[r2SCAN+U+rVV10] Br3 Co1 Rb1 (P63/mmc): magnetic moment = 0.0 μB per atom
[r2SCAN] Ga2 In1 Sc2 (P4/mbm): wavelength (dip in reflectance) = 580 nm, reflectance (dip in reflectance) = 48 %
[r2SCAN] Au5 In1 Pd6 (Immm): interband ε2 (0.5 eV) = 30, interband ε2 (0.75 eV) = 24, interband ε2 (1 eV) = 24, interband ε2 (1.25 eV) = 25, interband ε2 (1.5 eV) = 26, interband ε2 (2 eV) = 17
[r2SCAN] O8 Pb2 Pu1 Zn1 (C2/m): formation energy = -1.6 eV per atom
[r2SCAN+rVV10] Br6 Cu2 K2 Pd1 (C2/m): calculated band gap = 0.7 eV
[r2SCAN] Ag4 S4 Te1 (I4/m): nearest neighbours (Ag–S) = 2.44 Å, nearest neighbours (Te–S) = 2.62 Å
[r2SCAN] LaPtCuIn2 (P4/nmm): permittivity at 633 nm (ε1) = -6.0, permittivity at 633 nm (ε2) = 14
[r2SCAN] CoSn2 (Fm-3m): reflectance (450 nm) = 41 %, reflectance (550 nm) = 59 %, reflectance (633 nm) = 52 %, reflectance (650 nm) = 49 %
[r2SCAN+rVV10] C12H30N2O14 (P-1): gap slope with pressure = -68.3 meV/GPa, calculated gap slope with log volume = 0.82 eV, calculated least direct gap slope with log volume = 0.90 eV, hydrostatic bulk modulus = 12.0 GPa
[r2SCAN] Mn2Pt5Zn (Pbam): resistivity times mean free path along worst axis = 21.1 ×10⁻¹⁶ Ω m², spin polarisation of current = 40 %
[r2SCAN+rVV10] Ba1 Co1 Pu1 Se3 (Cmcm): mean Bader basin volume (Ba) = 26.9 Å³, mean Bader basin volume (Co) = 14.8 Å³, mean Bader basin volume (Pu) = 20.7 Å³, mean Bader basin volume (Se) = 31.8 Å³
[r2SCAN] Mg3In3Sn2 (Pmmm): shear modulus = 5.4 GPa, Young's modulus = 15.6 GPa, Poisson ratio = 0.44, density = 5.67 g/cm³, hydrostatic bulk modulus = 46.9 GPa, universal anisotropy index = 15
[r2SCAN + SOC] S1 Se1 Tl2 (Fmmm): valence spin splitting = 0.00 meV, valence spin splitting coefficient α = 0.00 eV Å, conduction spin splitting = 0.00 meV, conduction spin splitting coefficient α = 0.00 eV Å
[r2SCAN] ScAlGe (Pnma): quadrupole coupling size (Al) = 4.21 MHz, highest NQR line (Al) = 1.20 MHz, field gradient Vzz (Ge) = 7.31 ×10²¹ V/m², field gradient's asymmetry (Ge) = 0.25, quadrupole coupling size (Ge) = 34.6 MHz, highest NQR line (Ge) = 5.74 MHz
[r2SCAN] Ir2 Mg1 Sr2 (Immm): mean interband ε2 from 800 to 2500 nm = 17
[r2SCAN] FeNiIrZn (I-4m2): sizes of spin moments (with spin-orbit coupling, Fe) = 3.24 μB, sizes of spin moments (with spin-orbit coupling, Ni) = 0.69 μB, sizes of spin moments (with spin-orbit coupling, Ir) = 0.52 μB, net spin moment (with spin-orbit coupling) = 4.28 μB per formula unit